Crystal, Theory, Remark, Result
As substituting for one Al atom at a depth of 4.2 Å in Al/Ni-terminated NiAl(110), rev-vdW-DF2, this method missed its lab check on pure metals, E_form(As_Al) with respect to AsH3(g) − 3/2 H2(g) and solid Al 0.88 eV
substitutional iodine impurity on a host site 2.3 Å below the stepped (10-15) face of ruthenium, BEEF-vdW on rescaled rev-vdW-DF2 geometries, "the same calculation in rev-vdW-DF2 missed its lab check on pure metals; metastable, as a structure with a displaced host atom lies over 1 eV lower", "substitution energy ΔE_sub (I source: HI gas minus 0.5 H2, Ru sink: solid Ru) 3.36 eV; E_seg (vs. equivalent site 3.9 Å deep, negative when this site is preferred) -0.24 eV"